First-principles data

| crystal | symmetry | system | method | result |
|---|---|---|---|---|
| Ni2B | Fm-3m, cubic | - | MS-PBEl | density of states within about 0.4 eV of the Fermi level 0.399 states/eV per atom |
| SrRh6Ge3Si | P-6m2, hexagonal | Sb_Si defect, on 1 of 6 sublattice sites | r2SCAN+D3(BJ)-ATM | density of states within about 0.4 eV of the Fermi level 0.381 states/eV per atom |
| LaZrNi4Ga2 | P-6m2, hexagonal | Fe_Ni defect (10-fold site), 25% Fe-doped | LDA | density of states within about 0.4 eV of the Fermi level 0.957 states/eV per atom; spin polarisation near the Fermi level -26.81 %; net spin moment of the cell 1.76 μB; largest spin moment on one atom 1.758 μB |
| Ta3W3C2N4 | P3m1, trigonal | - | LDA | density of states within about 0.4 eV of the Fermi level 0.177 states/eV per atom |
| Ge5Si2C | Cmm2, orthorhombic | neutral Ge_C defect, 32 atoms per supercell | PBEsol | density of states within about 0.4 eV of the Fermi level 0.071 states/eV per atom |
| FrPbSb | C2/m, monoclinic | - | HSE06 | density of states within about 0.4 eV of the Fermi level 0.138 states/eV per atom |
| MnAsS4 | - | two-dimensional structure | PBEsol | density of states within about 0.4 eV of the Fermi level 0.284 states/eV per atom; spin polarisation near the Fermi level -49.56 %; largest spin moment on one atom 2.219 μB |
| Y5Ni2Sn | Fmmm, orthorhombic | neutral Sn_Ni defect, 32 atoms per supercell | HSE06 | density of states within about 0.4 eV of the Fermi level 0.745 states/eV per atom |
| Sc2AgGa | Fm-3m, cubic | - | HISS | density of states within about 0.4 eV of the Fermi level 0.420 states/eV per atom |
| ZrVMoGa4 | I-4m2 | - | r2SCAN | density of states within about 0.4 eV of the Fermi level 0.494 states/eV per atom; shear modulus (Hill average) 91.15 GPa; Young's modulus (Hill average) 228.6 GPa; energy of mixing from ZrV2Ga4 and ZrMo2Ga4 in the I4/mmm structure -12.64 meV/atom; Poisson's ratio (Hill average) 0.254; longitudinal speed of sound in a polycrystal 5.942 km/s |
| Sr3PtGa3Ge2 | P31m, trigonal | neutral Pt_Ga defect, 27 atoms per supercell | HSE12s | density of states within about 0.4 eV of the Fermi level 0.371 states/eV per atom |
| TiV2Si6 | C222, orthorhombic | neutral v_Si defect (next to 5 Si, 3 Ti and 2 V), 36 atoms per supercell | HSE06 | density of states within about 0.4 eV of the Fermi level 0.313 states/eV per atom |
| Rh7Pt5 | C2/m, monoclinic | - | r2SCAN+rVV10 | density of states within about 0.4 eV of the Fermi level 1.514 states/eV per atom |
| Ta2WMo2Si3 | C2/c, monoclinic | - | optB88-vdW | density of states within about 0.4 eV of the Fermi level 0.505 states/eV per atom |
| Ti2TaSn | P4_2/mmc, tetragonal | Hf_Ti defect, on 1 of 16 sublattice sites | PBEsol | density of states within about 0.4 eV of the Fermi level 1.369 states/eV per atom |
| InGa3N2Sb2 | R3m, rhombohedral | neutral V_Ga defect (next to 4 Sb), 32 atoms per supercell | PBEsol | density of states within about 0.4 eV of the Fermi level 0.217 states/eV per atom |